First-principles data

AlAg$_{2}$Pd$_{2}$ (space group I4/mmm), point defect Va$_{Pd}^{0}$, 25-atom cell, from the pure elements | PET-OMat-S (machine-learned potential) | defect formation energy: 1.7 eV
Ni$_{7}$HfAs$_{2}$ (space group I4/mmm), point defect Va$_{Hf}^{0}$, 50-atom cell, from the pure elements | r²SCAN | defect formation energy: 3.9 eV
Al$_{6}$PtSr (space group P4/mmm), point defect Pt$_{Al}^{0}$ (5-fold site), 32-atom cell, from the pure elements | vdW-DF-C09 (remark: doubtful: it includes the strain energy of another functional's geometry) | defect formation energy: -2.0 eV
BaSc2Pt2 (space group I4/mmm), neutral Sc-on-Pt antisite, 25-atom cell, from the pure elements | GGA-PBEsol | defect formation energy: 3.7 eV
GaZnNi (space group Pmmm), point defect Va$_{Ni}^{0}$, 36-atom cell, from the pure elements | HSE (remark: doubtful: it includes the strain energy of another functional's geometry) | defect formation energy: 1.5 eV
Hg$_{6}$S$_{2}$Se$_{3}$Te (space group P-4m2), point defect Va$_{Hg}^{0}$ (site 2 of 3), 24-atom cell, from the pure elements | GGA-PBEsol | defect formation energy: 1.0 eV
AlIn$_{6}$PSb$_{6}$ (space group P1), point defect Al$_{Sb}^{0}$ (site 4 of 6), 28-atom cell, from the pure elements | r²SCAN+D3(BJ) (remark: doubtful) | defect formation energy: 2.2 eV
Cu2ThBa2S5 (space group C2/m), v(S)× defect (site 3 of 3), 30-atom cell, from the pure elements | SG4 (remark: doubtful: it includes the strain energy of another functional's geometry) | defect formation energy: 4.2 eV
Al$_{4}$InP$_{4}$As (space group R3m), point defect Va$_{In}^{0}$, 40-atom cell, from the pure elements | r²SCAN (remark: doubtful) | defect formation energy: 4.2 eV
Fe3Pt4PdNi4 (space group Pm), neutral Fe vacancy (next to 5 Ni and 7 Pt), 24-atom cell, from the pure elements | MACE-MPA-0 (machine-learned potential) | defect formation energy: 1.4 eV
InAg$_{2}$Rh (space group P4/mmm), point defect Va$_{Ag}^{0}$, 32-atom cell, from the pure elements | r²SCAN | defect formation energy: 0.7 eV
AuPb$_{2}$I$_{7}$ (space group P-1), point defect Va$_{I}^{0}$ (site 4 of 4), 30-atom cell, from the pure elements | r²SCAN | defect formation energy: 1.4 eV
La2Zn7Ga (space group P-4m2), neutral Zn vacancy (site 5 of 5), 30-atom cell, from the pure elements | r²SCAN+SOC | defect formation energy: 1.4 eV
RhPdCuAl (space group F-43m), neutral Rh-on-Pd antisite, 32-atom cell, from the pure elements | GGA-PBEsol | defect formation energy: 0.4 eV
LaCa$_{6}$Te$_{8}$ (space group I4/mmm), point defect Va$_{Te}^{0}$ (6-fold site), 30-atom cell, from the pure elements | GGA-PBEsol | defect formation energy: 1.7 eV
Ga2AlN3 (space group Pm), neutral Al-on-Ga antisite (site 3 of 4), 24-atom cell, from the pure elements | PET-MAD-S 1.6 (machine-learned potential) | defect formation energy: -1.9 eV
ZrHfSSe$_{3}$ (space group P-3m1), point defect S$_{i}^{0}$, 48-atom cell, from the pure elements | HSE06+D3(BJ) (remark: doubtful: it includes the strain energy of another functional's geometry) | defect formation energy: 0.6 eV
BaPd2Al (space group R-3m), neutral Ba vacancy, 52-atom cell, from the pure elements | GGA-PBEsol | defect formation energy: 3.1 eV
SnK$_{2}$Se$_{3}$ (space group P-1), point defect Se$_{Sn}^{0}$, 36-atom cell, from the pure elements | PET-OMat-S (machine-learned potential) | defect formation energy: 1.9 eV
RbAuI4O12 (space group P1), neutral O vacancy (site 6 of 6), 36-atom cell, from the pure elements | HSE | defect formation energy: 1.1 eV
Ru2CoNi2Al5 (space group P4/mmm), neutral Al-on-Ni antisite, 40-atom cell, from the pure elements | SevenNet-0 (machine-learned potential) | defect formation energy: 1.2 eV
Al$_{4}$PdPt$_{3}$Ca$_{2}$ (space group P-4m2), point defect Va$_{Pt}^{0}$ (4-fold site), 40-atom cell, from the pure elements | HSE (remark: doubtful: it includes the strain energy of another functional's geometry) | defect formation energy: 2.4 eV
AlIn$_{6}$P$_{6}$Sb (space group R3m), point defect Va$_{In}^{0}$ (site 3 of 6), 42-atom cell, from the pure elements | mBEEF (remark: doubtful: it includes the strain energy of another functional's geometry) | defect formation energy: 1.3 eV
InHf$_{4}$GeN$_{2}$ (space group P-6m2), point defect Va$_{In}^{0}$, 32-atom cell, from the pure elements | vdW-DF3-opt2 (remark: doubtful: it includes the strain energy of another functional's geometry) | defect formation energy: 2.4 eV